{"formula": "ordered Na₀.₅Li₀.₅BF₄", "sg": "P-4, tetragonal", "xc": "r2SCAN+rVV10", "ρ [g/cm³]": 1.83, "energy relative to competing phases [meV atom⁻¹]": 65, "cohesive energy per atom [eV atom⁻¹]": 5.01}
{"formula": "Na₂PtH₆", "sg": "Fm-3m, cubic", "case": "temperature: 300, doping: 20", "xc": "a relaxation time of 10 fs in r2SCAN with spin-orbit coupling", "maximum n-type power factor at 300 K (τ = 10 fs) [μW/(cm K²)]": 8.3, "power factor S²σ at optimal hole doping at 300 K for a relaxation time of 10 fs [μW/(cm K²)]": 31.8}
{"formula": "WSF₄", "sg": "I4mm, tetragonal", "xc": "r2SCAN+D4", "ρ [g/cm³]": 4.39, "energy relative to competing phases [meV atom⁻¹]": 89}
{"formula": "TlSCl₇", "sg": "P3, trigonal", "xc": "r2SCAN", "enthalpy of formation [eV atom⁻¹]": -0.50}